First-principles data

crystal & case & method & remark & log10(Γ/s⁻¹) of the minimum-barrier 2 H(metal) → H(metal) + hydroxyl transition, q = 0, T = 100 °C & log10(Γ/s⁻¹) of the minimum-barrier 2 H(metal) → H(metal) + hydroxyl transition, q = 0, T = 250 °C & log10(Γ/s⁻¹) of the minimum-barrier 2 H(metal) → H(metal) + hydroxyl transition, q = 0, T = 400 °C \\
\hline
O vacancy containing two H atoms in an a-InGaZnO$_4$ model cooled at 270 K/ps & average over sites & HSE06 (relaxed in HSE06) + transition-state theory with r2SCAN prefactors & a learned potential made the glass; not checked against measurements & -3.2 & 1.5 & 4.2 \\